## gas-phase dissociative electron attachment e⁻ + SeMe(iPr) → Se(iPr)⁻ + CH3
B2GP-PLYP-D3(BJ)//ωB97X-D3(BJ) results
remark: not checked against measurements
thermochemical reaction threshold ΔE(0 K): 0.76 eV

## Al2O3 on In0.5Ga0.5As(110), O atom (bonded to 3 Al at 1.75 to 1.80 Å; 5.2 Å into the amorphous Al2O3 from the interface) in a stack
r2SCAN ΔSCF on HSE06 geometries results
remark: atoms' shifts narrowly missed their lab check; one small model of the interface; the alloy is an ordered stand-in
ΔBE(O 1s) vs. the amorphous Al₂O₃ interior mean: -0.68 eV

## C on a Si site at the Σ5 (310)[001] symmetric tilt grain boundary of CaF2-type CoSi₂, most open Si substitutional site, solute coverage 1/0.89 nm⁻²
DFT (r2SCAN) results
remark: not checked against measurements
E_seg vs. substitutional solute in bulk CoSi₂ (E_seg < 0: segregation favored): -1.64 eV

## Si(001) surface with a 2×1 surface unit cell and H termination, reaction Si2H6(g) + H* → Si2H5* + H2(g) (exchange with a surface group; the molecule's Si atom gives one of its own H atoms to the leaving group, and takes the surface's) at a surface Ge atom next to Ge, 2.36 nm² surface cell
r2SCAN+rVV10 results
d(Si-Ge) of the new bond, product: 2.39 angstrom
d(Si-H) of the new bond, product: 1.49 angstrom

## bare α-Al2O3(0001), C atom (in C2H5; bonded to 3 H and C; one of 2 alike) of reacted AlEt3 (split into C2H5Al (on O) and 2 × C2H5 (on Al)), coverage 0.73 per nm²
r2SCAN on r2SCAN+rVV10 geometries results
remark: other products may be lower
Bader atomic charge q(C) in the electronic ground state: 0.02 e
q_Bader(C) with the core hole (hole charge included): -1.10 e
gain in QTAIM electron population of the adsorbate due to the core hole (exaggerates the charge transfer): 0.11

## tetragonal (P42/nmc) phase of HfO₂ doped with La on 12.5% of cation sites, with 3.12% of the O sites vacant for charge compensation, unstressed, disorder represented by a single Hf₂₈La₄O₆₂ quasirandom cell
DFT (PBEsol) results
remark: not checked against measurements; the tetragonal cell is distorted, and is tetragonal only on average; nearer to cubic than to tetragonal
mean optical dielectric constant: 5.09

## non-crystalline SiO₂ carrying 4.1 OH per nm² of surface, C atom (in a molecule with no bond to the surface; bonded to 4 C) of intact adsorbed dicobalt hexacarbonyl tert-butylacetylene, surface concentration Γ = 0.69 nm⁻²
PBEsol ΔSCF on r2SCAN+rVV10 geometries results
remark: not checked against measurements; one small patch, and a learned potential made the glass; the surface is metastable, as it has a lower form
core-level C 1s binding-energy shift (relative to C bonded to 4 C in gaseous CCTBA): -0.90 eV

## clean (110) surface of tungsten, C atom (in CO; bonded to O, and to 3 W of the surface) of reacted Mo(CO)6 (split into C5MoO5 (on W) and CO (on W)), surface concentration Γ = 0.88 nm⁻²
r2SCAN+rVV10 results
remark: other products may be lower
d(C–O): 1.18 angstrom
distance from C to the nearest surface W atom: 2.01 angstrom
longest adsorbate–surface C–W bond: 2.59 angstrom
vertical offset Δz from the highest non-H atom of the pre-adsorption surface: 1.8 angstrom

## HCl-exposed β-Si₃N₄(0001) with 6.0 NH₂/nm² and 6.0 NH/nm², after 2.7 HCl/nm² had adsorbed, 1.50 nm² surface cell
r2SCAN+rVV10 results
mean q_Bader(N) before modification, lifted surface N bonded to 2 added H atoms: -1.57 e
mean q_Bader(N) after modification, lifted surface N bonded to 2 added H atoms: -1.14 e

## NH₃-promoted aqueous-phase hydrolysis of the Si-O linkage in the Si(OH)₂F-OSiH₃ cluster representing SiO₂, associative pathway, 3 additional explicit waters, etchant concentration 1 mol/L
r2SCAN-D4/SMD//B3LYP-D4 results
remark: this method missed its lab check; the change with temperature is unreliable
log10 of the Eyring rate constant per bond (s⁻¹) at 80 °C and 1 M etchant: 6.1

## surface step NH₃* + F* → NH₂* + HF* on an Mo(110) slab carrying 10.7 preadsorbed F atoms per nm², surface cell area 1.12 nm²
rev-vdW-DF2 results
remark: this method missed its lab check on clean surfaces' barriers; the layer rearranges into a higher form than its reference, and a lower one may exist; the layer has a lower arrangement that the search missed
Ea relative to separately adsorbed reactants: 1.13 eV

## surface reaction Ru(CH₃C(CH)CHC(CH₂)CH₃)_ads → Ru_ads + CH₃C(CH)CHC(CH₂)CH₃_ads on Ru(0001)
optB88-vdW//rev-vdW-DF2 results
remark: the same calculation in rev-vdW-DF2 missed its lab check
ETS − EIS, with the adsorbed reactant as initial state: 0.52 eV

## gaseous CH3CH2CH2CHOH
ωB97M-V//ωB97X-D3(BJ) results
remark: not checked against measurements; the ion is at best metastable
adiabatic electron affinity: -0.11 eV

## electron-impact fragmentation of RuBr₃ gas into the cation RuBr₂⁺ and the atomic anion Br⁻
r2SCAN-D4//ωB97X-D3(BJ) results
remark: not checked against measurements; a ground state's spin is unsure
thermochemical reaction threshold ΔE(0 K): 8.09 eV

## aluminum nitride (AlN), point defect Ir_Al, 1×10²⁰ cm⁻³ of defects in the +2 charge state, neglecting phonon-carrier scattering
PBEsol (partly with r2SCAN force constants) + T-matrix and Boltzmann transport results
remark: the same calculation in r2SCAN missed its lab check on dopants that give free carriers; the defect's scattering is probably a little low; from a small supercell, whose images affect the defect strongly
mode-averaged phonon-defect scattering rate at ν = 2 THz: 190 ns⁻¹
mode-averaged phonon-defect scattering rate at ν = 3 THz: 330 ns⁻¹
mode-averaged phonon-defect scattering rate at ν = 4 THz: 180 ns⁻¹
mode-averaged phonon-defect scattering rate at ν = 6 THz: 81 ns⁻¹
mode-averaged phonon-defect scattering rate at ν = 8 THz: 120 ns⁻¹
mode-averaged phonon-defect scattering rate at ν = 12 THz: 160 ns⁻¹

## the reaction NH3* + Cl* → NH2* + HCl* on γ-TiAl(110)
non-spin-polarized r2SCAN+rVV10//rev-vdW-DF2 in VASP results
remark: the same calculation in rev-vdW-DF2 missed its lab check; these minima needn't be the lowest
ETS − E_min, with min the local minimum just before the transition state: 1.808 eV
reverse activation energy relative to the adjacent product-side local minimum: 0.611 eV

## 4H-silicon carbide (space group P6₃mc), point defect Co_C, substitutional site 2a, coordination number 4 with Si ligands, mean bond length at the site 1.89 Å
DFT (r2SCAN) results
N_unpaired (q = +2): 1
N_unpaired (q = +1): 0.0
N_unpaired (q = 0): 1
N_unpaired (q = -1): 0.0
on-site magnetic moment of Co in the +2 charge state, integrated over the PAW sphere: 0.92 μB
on-site magnetic moment of Co in the 0 charge state, integrated over the PAW sphere: 0.03 μB

## aqueous InCl₂(H₂O)-NH₂ + HCl reaction (In–N cleavage, InN cluster model), with 3 extra waters treated explicitly, 1 mol L⁻¹ preassembled etchant, metal first coordinates the incoming group
PBE0-D3(BJ)/SMD//B3LYP-D4 results
remark: this method missed its lab check; includes the metal's uptake of water; the metal may hold too few waters
Gibbs energy change ΔG for forming the prereaction complex from the separated reactants at 25 °C: -46.1 kJ mol⁻¹
Gibbs energy of activation Δ‡G for TS1 measured from the isolated reactants (formation of the In-Cl bond, 25 °C): -24.5 kJ mol⁻¹
Gibbs free energy of the intermediate (bond intact, new non-water ligand on the metal) relative to the separated reactants at 25 °C: -53.2 kJ mol⁻¹
Gibbs energy at 25 °C of the second transition state, where the indium–nitrogen bond breaks, referenced to infinitely separated reactants: -5.5 kJ mol⁻¹
free energy of the product complex with respect to the isolated reactants at 25 °C: -41.4 kJ mol⁻¹

## cleavage of the Si–O bond by aqueous H₂F₃⁻ in the SiF₃-OSiH₃ cluster model of SiO₂, associative pathway, 3 additional explicit waters, etchant concentration 1 mol/L
ωB97M-V/SMD//B3LYP-D4 results
remark: this method missed its lab check
ΔE(IM3, adduct) relative to separated reactants: -116.9 kJ mol⁻¹
relative electronic energy of TS4 (Si–O bond breaking, separated reactants set to zero): -87.3 kJ mol⁻¹
electronic energy change from the isolated reactants to the product complex: -112.6 kJ mol⁻¹

## the reaction Al(iPr-amd)(CH3)2* → Al(iPr-amd)(CH3)* + CH3* on Cu(111), iPr-amd: N,N'-diisopropylacetamidinate
r2SCAN+rVV10//rev-vdW-DF2 results
remark: the same calculation in rev-vdW-DF2 missed its lab check
ETS − EIS, with the adsorbed reactant as initial state: 0.56 eV
transition-state energy referenced to the vapour-phase reactant: -0.67 eV

## electron-attachment-induced cleavage of vapor-phase FeOF₂ into neutral FeF₂ and the atomic oxygen anion
CCSD(T)//ωB97X-D3(BJ) results
remark: not checked against measurements; some of this molecule's thresholds have a large triples correction
thermochemical reaction threshold ΔE(0 K): 0.99 eV

## fcc Al Σ5 (310)[001] symmetric tilt grain boundary with Cu segregant, solute in interstitial positions, 3.96 per nm² of boundary area
PBEsol + Landauer transport results
remark: the same calculation in r2SCAN missed its lab check on pure metals' clean boundaries; may not be converged
ΔγGB (specific resistance change from the clean GB): 0.083 fΩ m²
area-normalized resistance: 0.401 fΩ m²
mean probability of electron backscattering at the interface: 37.8 %
Landauer conductance per unit cross-sectional area: 0.9432 ×10¹⁵ S/m²

## the gas-phase dissociative ionization e⁻ + SiEtF3 → SiEtF2⁺ + F + 2 e⁻
ωB97M-V//ωB97X-D3(BJ) results
remark: not checked against measurements
thermochemical reaction threshold ΔE(0 K): 14.42 eV

## the gas-phase dissociation Ni(CO)2 → Ni(CO) + CO
CCSD(T)//ωB97X-D3(BJ) results
remark: not checked against measurements
bond dissociation energy at 0 K: 1.84 eV

## non-crystalline HfO₂ with 6.7 surface OH groups per square nanometer, reaction O-H* + HfCp(NMe2)3 → O-Hf(C5H5)(NMe2)2* + HNMe2 (HfCp(NMe2)3 = (cyclopentadienyl)tris(dimethylamido)hafnium) at a full inhibitor layer of iodoethane (bound by EtI → C2H5* + I*; 1.7 per nm²), 1.19 nm² supercell
r2SCAN+rVV10 results
remark: not checked against measurements; one patch of a glass that a learned potential made
reaction energy to the fully separated products, referenced to the separated reactants: -1.00 eV

## (31-42) twin boundary in WC-type WC
PBEsol with spin–orbit coupling + Landauer transport results
remark: the same calculation in r2SCAN missed its lab check on pure metals' clean boundaries
area-normalized resistance: 6.50 fΩ m²
mean probability of electron backscattering at the interface: 64.4 %
Landauer conductance per unit cross-sectional area: 0.09908 ×10¹⁵ S/m²

## one Ni atom on free-standing monolayer 1H-MoS2 with one Mo vacancy
r2SCAN+rVV10 results
remark: not checked against measurements; leaving the opening costs more
ΔE‡ for passage through the sheet, relative to the landing site: 0.14 eV

## quartz-type germanium dioxide, point defect H_O
DD-RSH-CAM results
remark: a charge may not be stable; the host's gap may be too wide; this method missed its lab check
(+/0) defect level above the top of the valence band: 6.51 eV
(+/0) defect level below the bottom of the conduction band: 2.15 eV
(0/−) defect level above the top of the valence band: 6.65 eV
(0/−) defect level below the bottom of the conduction band: 2.00 eV

## a-InZnO (In:Zn = 2:1), O atom (bonded to 3 In and 1 Zn; 3.03 Å from the defect) (the higher in coupling of 2 such) at interstitial H (charge -1; as H on metal; nearest metals Zn at 1.7 Å, In at 1.8 Å, Zn at 3.0 Å, In at 3.2 Å and In at 3.3 Å)
LAK on r2SCAN geometries results
remark: such values missed their lab check; a learned potential made the glass; usually not the lowest form at this charge
C_Q(¹⁷O): 4.58 MHz

## Al(CH₂CHCH₂)Cl₂(a) → Al(CH₂CHCH₂)Cl(a) + Cl(a) on RhAl(110)-Al/Rh
optB88-vdW//rev-vdW-DF2 results
remark: the same calculation in rev-vdW-DF2 missed its lab check
ETS − EIS, with the adsorbed reactant as initial state: 0.13 eV
transition-state energy referenced to the vapour-phase reactant: -2.35 eV

## the reaction CHCC* → CCC* + H* on Al-terminated Al3Ta(110)
RPBE//rev-vdW-DF2 results
remark: not checked against measurements
reaction energy for separately adsorbed reactants and products: 0.57 eV

## amorphous oxide with a metal composition of In:Ga:Zn = 10:1:1, O atom (of a hydroxyl; neighbours In at 2.08 Å (which has 5 O), In at 2.13 Å (6 O); H at 0.970 Å; 0.97 Å from the defect) at interstitial H (charge +1; as a hydroxyl; nearest metals In at 2.5 Å, In at 2.7 Å, Ga at 2.7 Å, In at 2.8 Å and In at 2.9 Å)
HSE06 ΔSCF on r2SCAN geometries results
remark: a learned potential made the glass; includes a lasting rearrangement of the glass; without the cell's charged background, about 0.2 eV higher per unit of positive charge
O 1s core-level binding energy shift relative to the O average in the defect-free film: 1.43 eV